Q: What does r2SCAN+rVV10 give for orthorhombic Y₂InSe in Cmcm?
A: The shear modulus μ is 39.4 GPa, the elastic modulus (E) is 100 GPa, the Poisson's ratio σ is 0.27, the density ρ is 6.00 g cm⁻³, the modulus of hydrostatic compression is 72.5 GPa and the universal anisotropy index A^U is 1.9.

Q: What does r²SCAN give for cubic NiRhCuZn in F4̄3m?
A: The volume per atom is 12.2 Å³/atom.

Q: What does r²SCAN give for Ca2Mg3Pd2 in C2/m?
A: The L* value is 88, the CIE a* is 1, the CIELAB b* is 14 and the chroma in the CIE L*a*b* colour space is 14.

Task: estimate the r²SCAN result for tetragonal Cu₂InO₄ in I4₁/a.
Answer: bulk modulus K 175 GPa